crystal & case & method & remark & result \\
\hline
reaction MoO2(acac)2* + O* → MoO2(CH3C(O)CC(CH3)O)(acac)* + OH* on Mo(110) precovered with 4.6 O per nm² & 1.75 nm² cell, acac: acetylacetonate & harmonic transition-state theory on r2SCAN+rVV10//rev-vdW-DF2 & the same calculation in rev-vdW-DF2 missed its lab check on clean surfaces' barriers; may be too fast, as any rise to the separated fragments isn't counted & log10 of the forward reaction rate per site in s⁻¹ at unit coverages and 200 °C 0.0; log10 of the forward reaction rate per site in s⁻¹ at unit coverages and 300 °C 2.3; log10 of the forward reaction rate per site in s⁻¹ at unit coverages and 400 °C 3.9 \\
C at the Σ13 (431)[-111] symmetric tilt grain boundary in bcc W & interstitial, 0.98 solute atoms per nm² & PBEsol + Landauer transport & the same calculation in r2SCAN missed its lab check on pure metals' clean boundaries; the functionals differ widely on the added resistance; may not be converged & ΔRA relative to the clean boundary 0 fΩ m²; specific resistance (resistance × area) 1.32 fΩ m²; 1 − T̄ (T̄ = mean electron transmission probability) 54.6 %; Landauer conductance per unit cross-sectional area 0.4122 ×10¹⁵ S/m² \\